1. palladium bismuth iodide PdBi₄I₂ (I4/mcm): r2SCAN+rVV10 largest intraband plasma frequency 4.40 eV, plasma frequency ratio (largest/intermediate) 2.4
2. potassium barium germanide KBaGe₆ (P-6m2): r2SCAN+rVV10 largest intraband plasma frequency 9.47 eV, plasma frequency ratio (largest/intermediate) 4.8
3. Sr₄Ga₃GeN₂ (Pm): r2SCAN+rVV10 largest intraband plasma frequency 4.18 eV, plasma frequency ratio (largest/intermediate) 4.5
4. Zr3PdN (I4/mcm): r2SCAN+rVV10 largest intraband plasma frequency 3.68 eV, plasma frequency ratio (largest/intermediate) 1.4
5. scandium rhodium carbide Sc₃RhC₄ (Immm): r2SCAN+rVV10 largest intraband plasma frequency 4.21 eV, plasma frequency ratio (largest/intermediate) 1.0
6. sodium molybdenum telluride NaMo₃Te₉ (Cm): r2SCAN+rVV10 largest intraband plasma frequency 2.78 eV, plasma frequency ratio (largest/intermediate) 2.1
7. La₃Tl₅ intermetallic (Cmcm): r2SCAN+rVV10 largest intraband plasma frequency 2.39 eV, plasma frequency ratio (largest/intermediate) 1.0
8. Sc₄CI₅ (C2/m): r2SCAN+rVV10 largest intraband plasma frequency 2.51 eV, plasma frequency ratio (largest/intermediate) 2.7
9. neodymium boride NdB₄ (P4/mbm): r2SCAN+rVV10 largest intraband plasma frequency 3.55 eV, plasma frequency ratio (largest/intermediate) 1.3
10. Y2AgHg3 (Pmm2): r2SCAN+rVV10 largest intraband plasma frequency 5.75 eV, plasma frequency ratio (largest/intermediate) 1.5
11. lanthanum magnesium silicide La₂MgSi₂ (P4/mbm): r2SCAN+rVV10 largest intraband plasma frequency 2.46 eV, plasma frequency ratio (largest/intermediate) 1.1